Computed values

We ran HISS on O_i near the a-ZrO₂/a-Al₂O₃ interface (1.5 Å into the amorphous Al2O3 from interface 1, bonded to 1 Al + 3 Zr at charge +2, bonded to 3 Al + 1 Zr at charge -2) (remark: one site in one model; includes a wider rearrangement of the stack; not converged with the cell's size; the same calculation in HSE06 missed its lab check) and found that its 0/-2 CTL referenced to the VBM of amorphous ZrO₂ is 2.09 eV.